DFT results

Q: What does HSE06 give for CsRbSeSiTe2 (space group C2/m, monoclinic)?
A: The calculated direct gap Eg^dir is 2.37 eV, the calculated band gap including spin-orbit coupling is 2.24 eV and the calculated minimum vertical band gap in the presence of SOC is 2.27 eV.

Task: estimate the HSE06 result for BaCl5LiRb2 (space group Cmc21, orthorhombic).
Answer: calculated direct gap Eg^dir 6.41 eV and calculated band gap including spin-orbit coupling 6.39 eV